An F atom (bonded to Si of the surface; one of 3 alike) of reacted ClF3 (split into Cl (on Si) and 3 × F (on Si)) on pristine (010) facet of Pnma NiSi (smallest lattice constant b) (coverage 0.89 per nm²) was studied in PBEsol ΔSCF on r2SCAN+rVV10 geometries (remark: its lab check passed, but had no case like this; the thin slab distorts; the surface is metastable, as it has a lower form; other products may be lower), where its F 1s binding energy (referenced to the Fermi level, calibrated to one measured line) equals 684.85 eV. The etch step (*O)3SiCl + Cl2(g) → (*O)2SiCl2 + *OCl (Cl2 breaking the Si-O back bond) on α-cristobalite SiO2(101) slab terminated by 4.9 single Si–OH groups per nm² of surface (1.63 nm² cell) was studied in rev-vdW-DF2//r2SCAN+rVV10 (remark: r2SCAN+rVV10 missed its lab check on barriers; a lower path may exist), where its activation energy from the adsorbed state equals 2.73 eV, its E(TS) − E(separated reactants) equals 2.37 eV, its energy barrier for the reverse reaction equals 0.40 eV and its effective barrier (largest energy rise from an earlier to a later state along the pathway) equals 2.73 eV. a 4-layer stack of InSe in AbbA BccB CaaC AbbA stacking (sites lettered from the bottom, anions in capitals) was studied in r2SCAN+rVV10, where its lattice const. (fixed to the 1L value) equals 4.005 Å. RhB (P6_3/mmc) (r2SCAN structure) was studied in PBEsol, where its ρ₀λ product along a (constant mean free path approximation) equals 22.3 ×10⁻¹⁶ Ω m², its c-axis ρ₀λ figure of merit in the constant-mean-free-path approximation equals 12.9 ×10⁻¹⁶ Ω m² and its ρλ product (constant mean free path, from the direction-averaged conductivity) equals 18.0 ×10⁻¹⁶ Ω m². Within ωB97M-V//ωB97X-D3(BJ), the gas-phase dissociation GaMe(iPr)⁺ → GaMe + iPr⁺ (remark: not checked against measurements) is found to have a D(0 K) of 2.45 eV. Within PBEsol, the (2 3 1) fault in CsCl-type IrAl whose displacement vector moved from the antiphase value 1/2[1 -1 1] to roughly [0.28 -0.32 0.39] (remark: not checked against measurements; it slid to another displacement vector as it relaxed) is found to have an antiphase boundary energy γ_APB of 0.876 J/m2. RuAl (Pm-3m) (in shear on (110) along [1-10], other stresses relaxed) was studied in r²SCAN, where its smallest ruthenium–ruthenium separation at maximum stress between atoms that were neighbours at zero strain equals 2.72 Å, its length of the longest original Ru–Ru bond at the stress maximum equals 3.41 Å, its smallest aluminum–aluminum separation at maximum stress between atoms that were neighbours at zero strain equals 2.72 Å, its length of the longest original Al–Al bond at the stress maximum equals 3.41 Å, its minimum Ru–Al distance at maximum stress among atoms that are neighbors in the unstrained crystal equals 2.59 Å and its maximum Ru–Al bond length at peak stress (bonds as defined in the unstrained crystal) equals 2.66 Å. Within rev-vdW-DF2, CH3N_ads on ruthenium (10-11) is found to have a smallest bond length between N of the adsorbate and Ru of the surface of 2.02 Å, an intra-adsorbate C–H bond length of 1.10 Å and an intra-adsorbate C–N bond length of 1.46 Å. An In atom (bonded to 5 O; to 6 O without the defect; 2.28 Å from the defect) at an O vacancy (charge +2; the missing O was bonded to 4 In; nearest metals In at 2.3 Å, In at 2.3 Å, In at 2.5 Å, In at 2.6 Å and Ga at 3.7 Å) in amorphous In-Ga-Zn oxide (In:Ga:Zn = 4:1:1) was studied in LAK on r2SCAN geometries (remark: such values missed their lab check, which had only other elements; a learned potential made the glass), where its ¹¹⁵In quadrupolar coupling constant C_Q equals 171 MHz. Cl occupying the oxygen site in underdense a-InGaZnO4 (ρ = 5.53 g cm⁻³) (charge -1, as a chloride ion, with two electrons trapped near it, with Cl bonded to In at 2.53 Å) was studied in r²SCAN (remark: a learned potential made the glass; in a larger cell the conduction band may take its electrons; the ion has left its site, so it's more like an interstitial near a neutral vacancy), where its harmonic frequency of the defect's highest localized mode with the host clamped equals 226 cm-1 and its Bader charge on that Cl atom equals -0.70 e. one Al atom on a free-standing GaS monolayer missing one S atom from its upper face (where it lands from below) was studied in r2SCAN+rVV10 (remark: this method missed its lab check), where its height above the mid-plane of the sheet equals -4.14 Å. Within scalar-relativistic r2SCAN, an isolated neutral Zr–Pd atom pair (lowest electronic state found, positive if the Pd end is positive) is found to have a dipole moment at a separation of 0.3 Å of 2.35 D, a dipole moment at a separation of 0.35 Å of -1.64 D, a dipole moment at a separation of 0.4 Å of 1.06 D, a dipole moment at a separation of 0.45 Å of -1.94 D, a dipole moment at a separation of 0.5 Å of -2.57 D and a dipole moment at a separation of 0.6 Å of -3.84 D. interstitial O in amorphous In-Ga-Zn oxide (In:Ga:Zn = 5:1:3) (at a site where it rests at charge 0 as a peroxide ion, with O bonded to Zn at 2.02 Å, Zn at 2.03 Å, In at 2.40 Å, and O bonded to In at 2.13 Å, In at 2.14 Å) was studied in HSE06 (remark: a learned potential made the glass; not checked against measurements, and a related check on crystals missed; the RPA puts such levels lower in energy; one site in one model; includes a lasting rearrangement of the glass), where its charge-state transition level (0/-2) under the CBM equals 0.72 eV. Within transition-state theory on rev-vdW-DF2//r2SCAN+rVV10, the reaction O-H* + Hf(MeCp)2Me2 → O-Hf(MeCp)2Me* + CH4 (Hf(MeCp)2Me2 = dimethylbis(methylcyclopentadienyl)hafnium) on amorphous Ta2O5 film surface with an areal OH density of 4.7/nm² (1.27 nm² cell, gas at 10 Pa) (remark: not checked against measurements; one patch of a glass that a learned potential made; the slab has a lower form) is found to have an E_a,des of the gaseous product at 250 °C (Arrhenius) of 0.11 eV and a log10 of the rate coefficient for desorption of the gaseous product in s⁻¹ at 250 °C of 12.1. Mo-doped β-Ga2O3 (C2/m, 8.33% of Ga sites substituted, 3.2×10²¹ cm⁻³) (periodic array of neutral dopants, site beside 6 O, at the undoped r2SCAN lattice, no spin-orbit coupling) was studied in TASK on r2SCAN geometries (remark: not checked against measurements; other states lie between the host-like edges), where its computed doping-induced band gap change between the host-like band edges equals 0.315 eV. Within DD-r2SCAN, S on O's site in monoclinic HfO2 (P21/c) (on the O site with 3 Hf neighbours at a mean 2.08 Å, net spin 0 μB at charge +6 and 1 μB at charge +5, in a metastable form at charge +5) (remark: it has rearranged away from the named sites; the same atoms are lower as another defect; one charge is never the lowest (negative U); an unsure charge correction) is found to have a charge-state transition level (+6/+5) referenced to the VBM of 3.28 eV and a charge-state transition level (+6/+5) under the CBM of 3.30 eV. AlH(CH3)2Cl* → AlH(CH3)Cl* + CH3* on Al/Rh-terminated RhAl(110) was studied in harmonic transition-state theory on optB88-vdW//rev-vdW-DF2 (remark: the same calculation in rev-vdW-DF2 missed its lab check on barriers; only an estimate, as no saddle converged), where its log10(k_rev/s⁻¹) at 300 °C, per site at unit coverages equals 11.2. tetragonal HfO2:Ge (P42/nmc, Ge at 18.8% of cations) (stress-free, one quasi-random Hf26Ge6O64 cell) was studied in PBEsol (remark: the same calculation in r2SCAN+rVV10 missed its lab check; the monoclinic phase is strongly distorted; the tetragonal cell is distorted, and is tetragonal only on average), where its energy referenced to the monoclinic P2_1/c phase equals 22.8 meV per formula unit. The reaction Ni(OiPr)2* → Ni vacancy + Ni(OiPr)2(g) at a top Ni atom (originally bonded to 5 Cl) on NiCl2(10-14) (1.44 nm² cell) was studied in r2SCAN+rVV10 (remark: not checked against measurements), where its energy cost of releasing the etch product from the surface into the gas phase equals 3.55 eV. Within r²SCAN, wurtzite GaN with 16.7% La on the cation sublattice ((0001) film at 0% biaxial strain, one quasi-random Ga40La8N48 cell, single domain) (remark: not checked against measurements) is found to have an e33 of 0.85 C/m², an e31 of -0.49 C/m², an e15 of -0.43 C/m² and an e31,f piezoelectric coefficient of a substrate-clamped film of -0.79 C/m². Within ωB97X-D3(BJ), gaseous CF2ICF2I⁻ (doublet, in loosely held pieces, anion of: tetrafluoro-1,2-diiodoethane) is found to have a zero-point vibrational energy of 0.615 eV and a largest harmonic wavenumber of 1958 cm-1. the gas-phase reaction TiCp2Me2 + H2 → TiCpHMe2 + CpH was studied in transition-state theory on ωB97M(2)//PBE0-D3(BJ) (remark: not checked against measurements), where its common logarithm of the pseudo-unimolecular rate constant in s⁻¹ at 200 °C with the co-reactant at 100 Pa equals -20.8, its common logarithm of the pseudo-unimolecular rate constant in s⁻¹ at 300 °C with the co-reactant at 100 Pa equals -16.3 and its common logarithm of the pseudo-unimolecular rate constant in s⁻¹ at 400 °C with the co-reactant at 100 Pa equals -13.1. Within PBE0-D3(BJ), the gas-phase reaction Nb(NEtMe)5 → NbH(NEtMe)4 + MeN=CHMe (remark: not checked against measurements) is found to have an enthalpy change of the reaction at 298 K of 126.7 kJ mol⁻¹ and an entropy of reaction at 298 K and 1 bar of 211 J/(mol K). the breaking of the Si-N bond by HF2⁻(aq) in SiN_x modeled as the cluster Si(NHSiH3)2(OH)-NHSiH3 (3 further explicit waters, etchant at 1 mol/L, associative path) was studied in PBE0-D3(BJ)/SMD//B3LYP-D4 (remark: this method missed its lab check), where its G_rel of the product complex (25 °C, reference: infinitely separated reactants) equals -24.9 kJ mol⁻¹. Interstitial O in bixbyite In2O3 (Ia-3) (charge -2, atom: In with 7 O at 2.14 to 2.38 Å, 2.1 Å from the defect) was studied in HSE06 ΔSCF on r2SCAN geometries (remark: such values missed their lab check, which had only other elements), where its In 3d core-level shift relative to the same site in the perfect crystal equals -1.02 eV and its In 3d core-level binding energy shift relative to the average over In sites in the perfect crystal equals -1.01 eV. the gas-phase reaction Hf(CH3)2Cp2 + SiH(OSiH3)3 → Hf(Si(OSiH3)3)(CH3)Cp2 + CH4 (second reactant: a molecular model of a hydride; surface modeled: silica) was studied in ωB97X-D3(BJ), where its entropy of the singlet transition state relative to the separated reactants at 298 K and 1 bar equals -220.7 J/(mol K) and its ΔZPVE from the separated reactants to the singlet TS equals 9.7 kJ mol⁻¹. MoO2Cl2 adsorbed on a full inhibitor layer of butanal (bound by butanal → C4H7O* + ½ H2; 5.6 per nm²), less one molecule per cell, on pristine (100) surface of TiN (1.78 nm² cell, gas at 10 Pa) was studied in transition-state theory on optB88-vdW//r2SCAN+rVV10 (remark: not checked against measurements; with estimated vibrations), where its common logarithm of the fraction of sites occupied by the intact molecule at equilibrium at 400 °C, disregarding reactions equals -1.6. Within LDA, ZrO2:C (Pca2₁, C on 3.12% of cation sites) (stress-free, one quasi-random Zr31CO64 cell) (remark: not checked against measurements) is found to have a unit-cell dimension a of 5.210 Å, a lattice constant b of 5.021 Å and a c of 5.034 Å. the (010) 180° domain wall in orthorhombic Pca21 ZrO2 (with the tetragonal pattern reversed and the polar layers in register, which is locally Pbca, strained across the polar axis by +1.5% along a and 0% along b) was studied in HSE06 on r2SCAN+rVV10 geometries (remark: not checked against measurements), where its γ_DW equals 22.9 mJ/m² and its coherent domain-wall motion barrier per step, with O kept in its cation tetrahedron equals 506.7 mJ/m². The reaction Ba* + 2 F* → Ba vacancy + BaF2(g) at a top Ba atom (originally bonded to 7 F) on BaF2(111) slab (1.48 nm² cell) was studied in ωB97M-V//r2SCAN+rVV10 (remark: not checked against measurements), where its energy cost of releasing the etch product from the surface into the gas phase equals 6.19 eV. Within DD-PBE0 + transition-state theory with r2SCAN prefactors, an O vacancy in amorphous In-Zn oxide (In:Zn = 1:1) (162-atom sample no. 2) (remark: a learned potential made the glass; not checked against measurements) is found to have a log10 of the defect diffusion coefficient in cm²/s at 100 °C, with the Fermi level at the CBM and trapping at charge 0 of -21.6, a log10 of the defect diffusion coefficient in cm²/s at 200 °C, with the Fermi level at the CBM and trapping at charge 0 of -17.5, a log10 of the defect diffusion coefficient in cm²/s at 300 °C, with the Fermi level at the CBM and trapping at charge 0 of -14.9 and a log10 of the defect diffusion coefficient in cm²/s at 400 °C, with the Fermi level at the CBM and trapping at charge 0 of -13.0. the reaction Co(iPr-amd)2* + H* → Co(iPr-amd)* + HiPr-amd* on Co(0001) (HiPr-amd: N,N'-diisopropylacetamidine, iPr-amd: N,N'-diisopropylacetamidinate) was studied in rev-vdW-DF2 (remark: this method puts whole depositions too far uphill), where its reaction energy at infinite separation of the adsorbed species equals -0.19 eV.